Task: estimate the HSE06 on r²SCAN geometries result for an O atom (bonded to 2 Ga and 1 Zn at 1.82 to 2.08 Å) in a-In–Ga–Zn–O with cation ratio In:Ga:Zn = 1:4:1 (melt-quench model no. 7, without defects) (remark: such values missed their lab check; a learned potential made the glass).
Answer: NQCC C_Q for ¹⁷O 4.87 MHz

Q: What does r²SCAN on r²SCAN+rVV10 geometries give for a surface O atom (bonded to H and 2 Ti, and to Ti of the adsorbate; donating an H bond to O; 1.2 Å below the adsorbate-free surface's top heavy atom) beside the adsorbed product of the step O-H* + Ti(OEt)4 → O-Ti(OEt)3* + EtOH on hydroxylated anatase TiO2(001) slab with 4.7 terminally bound OH per nm² of surface (adsorbate coverage of 0.78 per nm²) (remark: the real surface's full reconstruction is left out; the product may have lower forms)?
A: The ground-state QTAIM charge of O is -1.31 e and the final-state Bader charge of O, including the core-hole charge is -1.03 e.

Task: estimate the PBEsol with spin-orbit coupling result for a CuInP2S6-type monolayer of AgGaP2S6 (relaxed from a polar start) (remark: not checked against measurements; it has no polar well).
Answer: VBM at K relative to the vacuum level above -5.732 eV and conduction band minimum at Γ relative to the top vacuum level -4.354 eV

Q: What does r²SCAN+rVV10//rev-vdW-DF2 give for the reaction WF6* → WF5* + F* on Si-terminated tetragonal WSi2(112) precovered with 7.2 H per nm² (1.24 nm² cell) (remark: the same calculation in rev-vdW-DF2 missed its lab check on clean surfaces' barriers; the layer rearranges into a higher form than its reference, and a lower one may exist; only an estimate, as no saddle converged; the clean surface's value is doubtful; it binds differently on the clean surface)?
A: The ΔE_TS relative to the clean surface (gas-phase reference for both) is 0.86 eV.

Q: What does rev-vdW-DF2 give for the band of the bend of OH bonded to Si (mixed with the bend of CH bonded to two C and Ru; the 2nd highest in wavenumber of 3 such; one mode per cell) at the reacting site before the step O-Ru(C5H5)(CO)2* + H2O → O-Ru(OH)(CO)2* + CpH (earlier: RuCpEt(CO)2 binds at O-H and loses Et as C2H6) on α-cristobalite SiO2(101) slab bearing 4.9 single silanols (≡Si-OH) per square nanometer of surface (1.6 nm² supercell) (remark: such values missed their lab check in r2SCAN+rVV10)?
A: The harmonic normal-mode frequency is 1010 cm^-1.

Q: What does r²SCAN give for an Al vacancy near the interface of pseudomorphic Al0.25Ga0.75N on GaN(0001) (1.0 Å into the Al0.25Ga0.75N from interface 2, the N face, (000-1), of GaN against Al0.25Ga0.75N, at a site bonded to 4 N) (remark: one site in one model; one charge is only metastable; the defect moves or rebonds away from this site; a broken-symmetry spin state; the same calculation in HSE06 missed its lab check)?
A: The +2/+1 CTL relative to the GaN VBM is -0.05 eV.

Q: What does HSE06 on r²SCAN geometries give for a Zn atom (bonded to 4 O; to 5 O without the defect; 3.57 Å from the defect) at interstitial H (charge -1; as H on metal; nearest metals Zn at 1.7 Å, Zn at 1.8 Å, Zn at 2.2 Å, Zn at 2.7 Å and Zn at 2.7 Å) in amorphous ternary oxide containing indium and zinc in a mole ratio of 1 to 5 (remark: such values missed their lab check; a learned potential made the glass; usually not the lowest form at this charge)?
A: The C_Q(⁶⁷Zn) is -15.6 MHz.

Q: What does r²SCAN on HSE06 geometries give for the (Mg_Ga + In_Ga) complex in α-GaN (charge 0, spin 1/2, about C1 symmetry, nucleus: Ga with 4 N at 1.91 to 1.96 Å, 1.91 Å from the atom with the most spin, the 3rd highest in isotropic coupling's size of 3 such) (remark: may not be the lowest state of this charge; the cell is far too small for this state; sensitive to the k-mesh)?
A: The ⁶⁹Ga quadrupolar coupling constant C_Q is -8.96 MHz and the Voronoi spin population of the atom is -0.001 electrons.

Q: What does HSE06 give for a regular Ge-Ge bond site near the interface in model 2 of the GeO2/Ge(001) stack (0.0 Å into the Ge from interface 1, total charge 0, reaction: Ge-Ge + HF → Ge-F + H-Ge) (remark: one path at one site in one model; may include a change elsewhere in the stack; the products have a lower arrangement; not checked against measurements)?
A: The final-state energy relative to the isolated neutral site and gas-phase HF is 0.67 eV.

Q: What does rev-vdW-DF2 give for the surface reaction Ni(CH2CHCH2)2* + H* → Ni(CH2CHCH2)* + CH3CHCH2* on an Al/Ni-terminated NiAl(110) slab precovered with 10.7 H adatoms per nm² (0.94 nm² surface supercell) (remark: this method missed its lab check on clean surfaces' barriers; the layer rearranges into a higher form than its reference, and a lower one may exist)?
A: The barrier height from the separately adsorbed reactants is 0.99 eV.

Task: estimate the PBEsol result for monoclinic HfO2 (-111) twin boundary, Al on Hf site (charge number -1, interfacial solute concentration of one atom per 1.32 nm^2) (remark: not checked against measurements; no finite-size charge correction; the two grains differ in potential).
Answer: energy change on moving the solute from a substitutional site in bulk HfO2 to the most stable segregation site -0.52 eV

Task: estimate the r²SCAN+rVV10 result for one Mg adatom at the A step of Ru(0001), the step with a square microfacet (remark: this method missed its lab check on metal adatoms; the slab's magnetism may be an artefact).
Answer: adsorption energy of the adatom attached to the step from the lower terrace, free-atom reference (negative = bound) -3.399 eV

Q: What does RPBE//r²SCAN+rVV10 give for the ligand transfer F* + BF2Cl → Cl* + BF3, which hands Cl to a top Zn atom (originally bonded to 4 F and 1 O) on fluorinated wurtzite ZnO(10-10), with 11.9 F per nm² (1.34 nm² cell) (remark: not checked against measurements; the surface is metastable, as it has a lower form)?
A: The pre-reaction adsorption energy, negative for a bound state is 0.13 eV, the overall reaction energy, separated reactants to separated products is -0.98 eV, the reaction energy before product desorption, relative to the separated reactants is -0.73 eV and the desorption energy of the volatile product is -0.24 eV.

Q: What does r²SCAN+rVV10 give for the etch step (*N)2TiF2 + HCl(g) → (*N)TiClF2 + *NH (HCl breaking the Ti-N back bond; once the site has reacted with 1 HF; Ti in place of the reacting Si atom; the site also has a dative bond to *NH2) on β-Si3N4(0001) with a mixed termination of 6.0 NH2 nm⁻² and 6.0 NH nm⁻² (1.50 nm² supercell)?
A: The length of the newly formed Ti–Cl bond in the product is 2.28 Å and the length of the newly formed N–H bond in the product is 1.02 Å.

Q: What does r²SCAN give for polar orthorhombic (Pca21) HfO2 with Sc on 6.25% of the cation sites and compensating vacancies on 1.56% of the O sites ((111) film at +3% biaxial strain, one quasi-random Hf30Sc2O63 cell, uniform polarization reversal with oxygen crossing the cation planes, through Pbcm) (remark: the same calculation in r2SCAN+rVV10 missed its lab check; real films switch at far lower fields)?
A: The forward-switching intrinsic E_c, from the steepest gradient of the energy–polarization path is 19.6 MV/cm and the intrinsic switching field from the maximum slope of the energy path, backward is 19.6 MV/cm.

Task: estimate the r²SCAN+rVV10 result for a Co atom (in C12H10Co2O6; bonded to 5 C, and to Al of the surface) of reacted dicobalt hexacarbonyl tert-butylacetylene (rearranged) on bare AlN(10-10) (coverage 0.59 per nm²) (remark: other products may be lower).
Answer: minimum Co–C bond length 1.70 Å, longest Co–C bond length 2.09 Å, distance from adsorbate Co to the bonded surface Al atom 2.44 Å and height above the topmost non-hydrogen atom of the adsorbate-free surface 2.5 Å